* zero-bias MIM junction of FE ZrO2(001) (Pca2_1) with Mo(110) on both sides, 8 cation planes thick, bcc Mo strained to fit the film, abrupt single-domain model, polarization counted from cubic fluorite, with 1/2 H added for each outermost cation at its top interface, polarized away from the top interface, at the interface that the polarization points away from: r2SCAN+rVV10 (remark: not checked against measurements) N_contacts/A for Zr(film)–Mo(electrode) 27.5 per nm², min. contact length (film Zr to electrode Mo) 2.98 Å, mean contact distance d(Zr_film–Mo_electrode) 3.46 Å
* zero-bias MIM junction of FE Hf0.5Zr0.5O2(001) (Pca2_1) with Mo(110) on both sides, 8 cation planes thick, ordered alloy, bcc Mo strained to fit the film, abrupt single-domain model, polarization counted from cubic fluorite, with Ta in place of the metal of the electrode's first plane at its top interface, polarized away from the top interface, at the interface that the polarization points toward: r2SCAN+rVV10 (remark: not checked against measurements; the film reconstructed here) N_contacts/A for Zr(film)–Mo(electrode) 13.9 per nm², min. contact length (film Zr to electrode Mo) 2.79 Å, mean contact distance d(Zr_film–Mo_electrode) 3.18 Å